First-principles data

Calculations on the band of the Hf-O stretch of OH bonded to Hf (mixed with the bend of OH bonded to Hf; the 3rd highest in wavenumber of 3 such; 2 modes per cell) at the reacting site before the step Hf-O-H* + SiCl4 → Hf-O-SiCl3* + HCl (earlier: HfCl4 binds at O-H and loses Cl as HCl, then H2O replaces the grafted group's Cl with OH, releasing HCl (three times)) on SiO2(101) (α-cristobalite, 4.9 single silanols/nm²) (1.6 nm² per periodic cell) with GGA-PBEsol (remark: not checked against measurements) yield an out-of-plane IR intensity per cell of 2.5 km/mol.
With ωB97M-V//ωB97X-D3(BJ), we obtain for the gas-phase protolysis Cu(iPr-amd) + (CH3)2NNH2 → Cu(CH3N(CH3)NH) + HiPr-amd (HiPr-amd: N,N'-diisopropylacetamidine, iPr-amd: N,N'-diisopropylacetamidinate) a quantum tunnelling correction factor at 100 °C from the Eckart model for the highest transition state of 1, a quantum tunnelling correction factor at 200 °C from the Eckart model for the highest transition state of 1, a quantum tunnelling correction factor at 300 °C from the Eckart model for the highest transition state of 1 and a quantum tunnelling correction factor at 400 °C from the Eckart model for the highest transition state of 1.